First-principles data

BaScCu2Ge2 (P-3m1), on the lattice of BaYCu2Ge2 | DFT (r2SCAN) | bulk resistivity × MFP, c direction 32.36 10⁻¹⁶ Ω m²
CaGaSiZn₂ (I4̄m2), on the lattice of CaZn2AlSi | DFT (PBEsol) | bulk resistivity × MFP, c direction 96.73 10⁻¹⁶ Ω m²